compound, symmetry, method, result
ordered Mg0.2Zn0.8O, Imm2, SevenNet-0 (machine-learned potential), Hill shear modulus 38.75 GPa; Young's modulus (Voigt–Reuss–Hill average) 105.4 GPa; polycrystalline Poisson's ratio ν (Hill average) 0.361
Sc3In2AlN6, C2/m, DFT-LDA, Hill shear modulus 127.7 GPa; Young's modulus (Voigt–Reuss–Hill average) 320.9 GPa
Ba2SrSc2S6, I4mm, PET-MAD-S 1.6 (machine-learned potential), Hill shear modulus 23.39 GPa; Young's modulus (Voigt–Reuss–Hill average) 60.98 GPa; highest phonon frequency at q = 0 for the cell used in the calculation 434.3 cm-1
RuNiGe2, P21, PET-OMat-S (machine-learned potential), Hill shear modulus 61.81 GPa; Young's modulus (Voigt–Reuss–Hill average) 163.6 GPa